Calculated properties

Task: estimate the DFT-PBEsol result for gamma-Ge₃N₄ (remark: doubtful).
Answer: hole conductivity effective mass (directional harmonic mean) 0.755 m0

Task: estimate the GFN1-xTB (tight binding) result for lead tin telluride (Pb₄SnTe₅) (C2/m) (+1% biaxial strain in the (100) plane).
Answer: volume per atom 29.2 Å3/atom